DFT results

CrPSe2S2 in C2/m, no. 12 by r2SCAN+rVV10 → atomic volume 21.9 A^3/atom
NaSrZn3Si in Fmmm by r2SCAN+rVV10 → atomic volume 22.2 A^3/atom